Simulation summary

| compound | symmetry | case | functional | remark | result |
|---|---|---|---|---|---|
| In2N | I-42d, tetragonal | - | r2SCAN meta-GGA | - | volume 19.0 Å³/atom |
| Sc4Fe2NiBe | R-3m, rhombohedral | - | r2SCAN meta-GGA | - | net magnetic moment 0.33 μB/atom |
| ordered Mg0.25Hg0.75O | C2, monoclinic | - | r2SCAN+rVV10 | - | density 10.16 g/cm³; energy above competing phases 49 meV/atom; cohesive energy 2.97 eV/atom |
| BaGa2TiO6 | R3m, rhombohedral | - | r2SCAN meta-GGA | - | density 5.94 g/cm³; energy above competing phases 21 meV/atom; cohesive energy 5.67 eV/atom |
| NiZrWN4 | Pnma, orthorhombic | no spin | r2SCAN meta-GGA | - | formation energy -0.58 eV/atom |
| PbIn2Se4 | Pnma, orthorhombic | - | r2SCAN+rVV10 | - | bulk modulus 57 GPa |
| Nb2W6Mn | P-3m1, trigonal | - | r2SCAN meta-GGA | - | largest atomic moment 2.70 μB; magnetisation 0.00 T; size of the spin polarisation at Fermi level 0.00 %; lead of parallel spins over the best other order -8 meV per magnetic atom |
| NbTcO4 | I41md, tetragonal | - | HSE06 hybrid DFT | - | mean altermagnetic splitting in HSE06 0.168 eV |
| Ge2Bi5 | Imma | - | r2SCAN+rVV10 | - | density 8.64 g/cm³; energy above competing phases 45 meV/atom; cohesive energy 2.93 eV/atom; states at Fermi level 0.08 per eV per atom |
| CuIn2Si2N5 | Pbcn, orthorhombic | - | r2SCAN meta-GGA | - | net magnetic moment 0.00 μB/atom |
| LaYIrO5 | C2/m, monoclinic | - | r2SCAN meta-GGA | - | formation energy -2.65 eV/atom |
| mercury titanate | R3c, rhombohedral | - | r2SCANh | - | calculated band gap 2.65 eV |
| L12 Ni3Pt | Pm-3m, cubic | - | r2SCAN+DMFT at 600 K with a fixed double counting, paramagnetic | - | paramagnet's gap by DMFT 0.0 eV; largest instantaneous local moment along one axis by DMFT 1.03 μB; paramagnet's largest lasting local moment along one axis by DMFT 0.30 μB |
| SrBi2O6 | P-31m, trigonal | - | r2SCAN meta-GGA | - | net magnetic moment 0.00 μB/atom |
| Sr3NiO4 | R-3c, rhombohedral | - | r2SCAN+U | - | density 5.16 g/cm³; energy above competing phases 115 meV/atom |
| Mn2FeCo2 | R-3m, rhombohedral | - | r2SCAN meta-GGA | - | twist of the spin spiral 210 ° per nm; period of the spin spiral 17 Å; angle from collinear of the spiral's nearest spins that turn 29 ° |
| Y2Mn3P4 | R-3m | - | r2SCAN+rVV10 | - | largest atomic moment 4.18 μB; magnetisation 0.00 T; size of the spin polarisation at Fermi level 0.00 %; lead of parallel spins over the best other order -194 meV per magnetic atom |
| InTaS4 | P1, triclinic | - | r2SCAN+rVV10 | - | volume 22.1 Å³/atom |
| CoTi2Te5 | P63/mmc | - | r2SCAN+rVV10 | the magnetic order is undecided | largest atomic moment 0.82 μB; magnetisation 0.00 T; size of the spin polarisation at Fermi level 0.00 %; lead of parallel spins over the best other order -1 meV per magnetic atom |
| Ca2ZrS4(1 1 0) | Pnma, orthorhombic | - | r2SCAN+rVV10 | - | surface energy 0.90 J/m2 |
| Rh3Te8 | R-3 | - | r2SCAN meta-GGA | - | net magnetic moment 0.00 μB/atom |
| In33As28S7 | R3, rhombohedral | - | r2SCAN+rVV10 | - | bulk modulus 50 GPa |
| Na3MoN3 | Pc, monoclinic | - | SCAN | - | net magnetic moment 0.00 μB/atom |
| Ba4Ca3MgSi4 | Pm, monoclinic | - | HSE06 hybrid DFT | - | calculated least direct gap 0.71 eV |